First-principles data

crystal	symmetry	system	theory	remark	result
LiLuTe2	#164	neutral vacant Li site (Va_Li), 36-atom simulation cell, with respect to the elemental phases	PBEsol+D3(BJ)	doubtful: it includes the strain energy of another functional's geometry	defect formation enthalpy ΔHf 2.39 eV
Yb2Ni4AsP3	#38	-	DFT-LDA	-	DOS within ~0.4 eV of EF 0.523 states/eV per atom